sulvanite Cu3NbS4 (P-43m), (100) surface / r2SCAN+rVV10 / ionisation energy 4.84 eV
BaIn2Sb4 (Pnma), (001) surface / r2SCAN+rVV10 / ionisation energy 3.38 eV